DFT results

W2TaHfC4 (space group P-1, no. 2)
functional: PBEsol
electronic DOS in a window of about ±0.4 eV centered on the Fermi energy: 0.252 states/eV per atom

CuPtLa2Mg4 (space group Amm2, no. 38)
functional: LDA
average volume per atom: 22 Å³ per atom

Zn3Hg6TeS5Se3 (space group P1, no. 1), two dopants in close proximity
functional: PBEsol0
calculated widest DOS gap near the Fermi level EF: 1.129 eV
calculated ε(lowest unoccupied) − ε(highest occupied): 1.129 eV

La2CaAs2(100) surface (space group P4/mbm, no. 127), 4.0 Å slab
functional: r2SCAN
surface energy per unit area: 1.2 J/m2